Simulation summary

Calculations on the band of the bend of OH bonded to Si (mixed with the Si-O stretch of OH bonded to Si; motion of the slab's own bonds; the higher in wavenumber of 2 such; one mode per cell) at the reacting site after the step O-HfCl3* + H2O2 → O-HfCl2(OOH)* + HCl (earlier: HfCl4 binds at O-H and loses Cl as HCl) on α-cristobalite SiO2(101) with a single-silanol density of 4.9 nm⁻² (1.6 nm² cell) with PBEsol (remark: not checked against measurements; the product may have lower forms) yield a surface-normal component of the infrared intensity per cell of 40 km/mol.